Simulation summary

Q: What does r²SCAN shifted to the HSE06 gap give for FrGa(SeO4)2 [C2/m]?
A: The n(0) is 1.69, the electronic contribution to the dielectric constant is 2.85, the n(589 nm) is 1.71, the static electronic birefringence is 0.026, the refractive-index anisotropy at 589 nm is 0.026 and the νd is 51.

Q: What does r²SCAN give for Pd5ZnAl4 [P4/mmm]?
A: The shear elastic modulus is 53.1 GPa, the modulus of elasticity in tension is 144 GPa, the Poisson's ratio ν is 0.36, the mass density is 8.28 g cm⁻³, the K is 168 GPa and the universal anisotropy is 2.4.

Q: What does r²SCAN shifted to the HSE06 gap give for Ba3CaSb2O9 [C2/c]?
A: The direct absorption edge (α = 1 μm⁻¹) is 5.70 eV, the theoretical blueshift of the absorption onset from the bandgap is 0.44 eV, the direct absorption edge (α = 10 μm⁻¹) is 6.20 eV, the absorption coefficient at 589 nm from direct transitions is 0.00 per μm and the theoretical maximum power conversion efficiency of a 0.5 μm thick solar cell from direct absorption is 0.0 %.

Q: What does r²SCAN give for CaNi4Cu [P-6m2]?
A: The log-log slope of magnetic moment versus volume is 0.94 and the K is 133 GPa.

Task: estimate the r²SCAN result for Y2HfRh5B2 [P4/mbm].
Answer: principal EFG component Vzz at the Y site 7.46 ×10²¹ V/m², EFG asymmetry parameter η at the Y site 0.20, principal EFG component Vzz at the Hf site 1.33 ×10²¹ V/m², EFG asymmetry parameter η at the Hf site 0.00, abs(CQ) for Hf 108 MHz and max. NQR freq. (Hf) 23.2 MHz

Q: What does r²SCAN+rVV10 give for NiCr2Te2 [Ibam]?
A: The electronic density of states N(EF) with SO coupling is 0.22 per eV per atom.

Q: What does r²SCAN give for TmCd2 [P6/mmm]?
A: The orbital-resolved DOS at EF for Tm 5d (eV⁻¹ per Tm atom) is 1.26 and the orbital-resolved DOS at EF for Cd 4d (eV⁻¹ per Cd atom) is 0.016.

Task: estimate the r²SCAN result for La6ZnGe2 [Immm].
Answer: net magnetic moment μ 0.00 μ_B/atom

Task: estimate the r²SCAN result for Na2MnV2S6 [C2/m].
Answer: average volume per atom 19.2 Å³ per atom

Q: What does r²SCAN give for Ca2Rh2Zn15 [R-3m]?
A: The average volume per atom is 15.6 Å³ per atom.

Q: What does r²SCAN give for Yb3Os2O10 [C2/m]?
A: The average volume per atom is 11.6 Å³ per atom.

Q: What does r²SCAN give for Ba8AgAu4 [C2/m]?
A: The principal EFG component Vzz at the Ag site is -5.15 ×10²¹ V/m² and the EFG asymmetry parameter η at the Ag site is 0.02.

Q: What does r²SCAN give for Y6SiP2Se3 [C2/m]?
A: The volume-specific absorption cross-section σ_abs/V of a small sphere in H₂O (400–700 nm) is 13 μm²/μm³ and the volume-specific absorption cross-section σ_abs/V of a small sphere in H₂O (700–1350 nm) is 15 μm²/μm³.

Task: estimate the r²SCAN result for La12Fe6Sb [Im-3].
Answer: electron population outside the atomic regions per formula unit 0.36

Q: What does r²SCAN+rVV10 give for Mg2CdBr6 [P-31m]?
A: The Mg–Br nearest-neighbor distance is 2.68 Å and the Cd–Br nearest-neighbor distance is 2.77 Å.

Q: What does r²SCAN give for YRhPd4 [Cmmm]?
A: The imaginary part of the interband dielectric function at 0.5 eV is 74, the imaginary part of the interband dielectric function at 0.75 eV is 45, the imaginary part of the interband dielectric function at 1 eV is 47, the imaginary part of the interband dielectric function at 1.25 eV is 33, the imaginary part of the interband dielectric function at 1.5 eV is 28 and the imaginary part of the interband dielectric function at 2 eV is 19.